Within PBEsol, K2NaNbO4 [I-4] is found to have an a-axis length of 5.717 Å, a c-axis lattice parameter of 9.268 Å, a mass per unit volume of 2.829 g/cc, a mean nearest-neighbour (NN) spacing of 2.112 Å and a smallest interatomic separation of 1.855 Å.
The (110) surface plane of tetragonal Hf3RhCu2 [P4/mmm, tetragonal] (9.2 Å film) was studied in r2SCAN, where its vacuum work function equals 3.98 eV.
A nanosheet of monoclinic AuPS2 [Pm, monoclinic] (1 layer) was studied in HSE06+D3 (remark: doubtful), where its electron affinity (EA) equals 3.65 eV.
Within PET-MAD-S 1.6 (machine-learned potential), monoclinic Ba6Sr5CaMg4 [C2/m, monoclinic] is found to have an E_form of -0.01 eV atom⁻¹.
A neutral Rh-on-Pt antisite defect in orthorhombic RuRhPtAl3 [Amm2, orthorhombic] (24-atom cell, from the pure elements) was studied in r²SCAN-L (remark: doubtful: it includes the strain energy of another functional's geometry), where its formation energy equals -0.27 eV.
Within vdW-DF3-opt2, Ti4SnPN2 [P-6m2] is found to have an average DOS within approximately ±0.2 eV of the Fermi level of 0.549 states/eV per atom.
Within r²SCAN+D3(BJ), the (100) surface of AgCuAl [I4mm] (7.8 Å film) is found to have an average DOS within approximately ±0.2 eV of the Fermi level of 0.298 states/eV per atom.
Fe at the Zn position in orthorhombic Ag2ZnI4 (silver zinc iodide) [Pmn21, orthorhombic] (1 in 4) was studied in r2SCAN, where its substitution energy E_sub equals 1.14 eV.
The (100) surface plane of tetragonal silver tantalate (5.5 Å film) was studied in HSE06, where its mean nearest-neighbour (NN) spacing equals 1.973 Å, its slab thickness between the outermost nuclei equals 4.780 Å and its smallest interatomic separation equals 1.821 Å.
Within MACE-MPA-0 (machine-learned potential), rhombohedral ScNiPt3Au [R3m, rhombohedral] is found to have a volume of 16.4 Å³ per atom.
Within HSE12s, I at the Te position (next to 2 Hf and 1 Zr) in monoclinic Hf3ZrS5Te3 [Pm, monoclinic] (1 in 6) (remark: doubtful) is found to have a net spin magnetic moment per cell of 0.058 Bohr magnetons and a maximum atom-resolved spin moment of 0.008 Bohr magnetons.
ZrTiNi4Si12 [C2/m] was studied in LDA, where its average DOS within approximately ±0.4 eV of the Fermi level equals 0.436 states/eV per atom.
Within HSE06, the (100) surface plane of tetragonal KCaAs [P4/nmm, tetragonal] (5.1 Å film) is found to have a computed band gap of 1.18 eV.
orthorhombic Ti2RuNiGe2 [Pmn21, orthorhombic] was studied in OFR2, where its average DOS within approximately ±0.4 eV of the Fermi level equals 0.663 states/eV per atom.
Nb2V2B3 [C2/m] was studied in PET-OMAD-S (machine-learned potential), where its bulk modulus K equals 175 GPa.
Vanadium at the Nb position in trigonal TaNbC [P3m1, trigonal] (25% V) was studied in MVS, where its average DOS within approximately ±0.4 eV of the Fermi level equals 0.313 states/eV per atom.